compound & symmetry & system & theory & remark & result \\
\hline
orthorhombic ZrNiBi & #63 & 2D sheet, 2 ML & LDA & - & density of states within about 0.2 eV of the Fermi energy 0.603 states/eV per atom \\
orthorhombic CaCuAl & #62 & (100) face, slab thickness = 10.5 Å & PBEsol & - & density of states within about 0.2 eV of the Fermi energy 0.513 states/eV per atom \\
orthorhombic LaPt & #63 & - & r2SCAN & - & density of states within about 0.2 eV of the Fermi energy 0.742 states/eV per atom; average Fermi velocity 5.448 10⁵ m/s \\
tetragonal AgCu$_{4}$ & #129 & (001) face, slab thickness = 17.1 Å & HSE12s & - & density of states within about 0.2 eV of the Fermi energy 0.220 states/eV per atom \\
monoclinic Ca$_{2}$RhF$_{8}$ & #12 & (100) face, slab thickness = 9.0 Å & PBEsol & - & density of states within about 0.2 eV of the Fermi energy 0.476 states/eV per atom; spin polarization near the Fermi level -99.72 %; highest spin magnetic moment among all atomic sites 0.545 μ_B \\
RhAg8 & I4/mmm & (100) surface, 8.5 Å film & vdW-DF2 & doubtful & density of states within about 0.2 eV of the Fermi energy 0.330 states/eV per atom \\
MgLa2Al & P4/mmm & - & r2SCAN & - & density of states within about 0.2 eV of the Fermi energy 0.837 states/eV per atom; average Fermi velocity 2.684 10⁵ m/s \\
GeP & R3m & - & BEEF-vdW & - & density of states within about 0.2 eV of the Fermi energy 0.026 states/eV per atom \\
trigonal Co$_{2}$NiGa$_{3}$ & #164 & (10$\bar{1}$0) face, slab thickness = 7.0 Å & HSE06 & - & density of states within about 0.2 eV of the Fermi energy 0.259 states/eV per atom; spin polarization near the Fermi level -7.41 %; highest spin magnetic moment among all atomic sites 1.862 μ_B \\
monoclinic Hf$_{5}$CN$_{4}$ & #12 & (110) face, slab thickness = 9.1 Å & r2SCAN & - & density of states within about 0.2 eV of the Fermi energy 0.315 states/eV per atom \\
tetragonal Hf$_{2}$NbGa & #123 & (110) face, slab thickness = 12.1 Å & optB88-vdW & - & density of states within about 0.2 eV of the Fermi energy 1.168 states/eV per atom \\
rhombohedral Cr$_{2}$HfVN$_{4}$ & #160 & - & PBEsol & doubtful & density of states within about 0.2 eV of the Fermi energy 0.497 states/eV per atom; spin polarization near the Fermi level -25.79 %; G$_{H}$ 136.2 GPa; Young's modulus (Voigt–Reuss–Hill average) 348.4 GPa; second-order elastic constant C$_{11}$ 427.2 GPa; second-order elastic constant C$_{12}$ 174.4 GPa \\
orthorhombic CoSi & #62 & (100) face, slab thickness = 7.9 Å & HSE06 & - & density of states within about 0.2 eV of the Fermi energy 0.248 states/eV per atom; spin polarization near the Fermi level 42.96 %; highest spin magnetic moment among all atomic sites 1.632 μ_B \\
orthorhombic SrSn$_{4}$ & #63 & (110) face, slab thickness = 4.6 Å & r2SCAN+SOC & - & density of states within about 0.2 eV of the Fermi energy 0.339 states/eV per atom \\
V2MoMn & Fm-3m & (110) surface, 10.4 Å film & r2SCAN & - & density of states within about 0.2 eV of the Fermi energy 0.865 states/eV per atom \\
cubic Ir$_{2}$Si & #225 & - & HSEsol & - & density of states within about 0.2 eV of the Fermi energy 0.606 states/eV per atom; average Fermi velocity 8.130 10⁵ m/s \\
Fe3Si4 & C2/m & (001) surface, 4.4 Å film & r2SCAN & - & density of states within about 0.2 eV of the Fermi energy 0.519 states/eV per atom; spin polarization near the Fermi level -49.37 %; highest spin magnetic moment among all atomic sites 1.956 μ_B \\
tetragonal ThAsS & #129 & (100) face, slab thickness = 6.0 Å & r2SCAN+SOC & - & density of states within about 0.2 eV of the Fermi energy 0.354 states/eV per atom \\
U2Fe2Sn & P4/mbm & - & HSE06 & - & density of states within about 0.2 eV of the Fermi energy 0.327 states/eV per atom \\
Mg$_{4}$In$_{5}$Ga & - & (001)-cut slab, with a thickness of about 14 Å, orientation given in the ordered crystal's own axes & HISS & doubtful & density of states within about 0.2 eV of the Fermi energy 0.310 states/eV per atom \\
tetragonal GdRuSi & #129 & (100) face, slab thickness = 6.3 Å & r2SCAN & - & density of states within about 0.2 eV of the Fermi energy 0.603 states/eV per atom; spin polarization near the Fermi level -4.85 %; highest spin magnetic moment among all atomic sites 6.883 μ_B \\
monoclinic Ca$_{3}$Cu$_{4}$Si$_{2}$ & #12 & (010) face, slab thickness = 8.0 Å & optB86b-vdW & - & density of states within about 0.2 eV of the Fermi energy 0.630 states/eV per atom \\
La$_{2}$AuCu & - & (110)-cut slab, with a thickness of about 8 Å, orientation given in the ordered crystal's own axes & PBEsol & - & density of states within about 0.2 eV of the Fermi energy 0.971 states/eV per atom \\
tetragonal HfPt$_{2}$Si$_{2}$ & #139 & - & vdW-DF-C09 & - & density of states within about 0.2 eV of the Fermi energy 0.554 states/eV per atom \\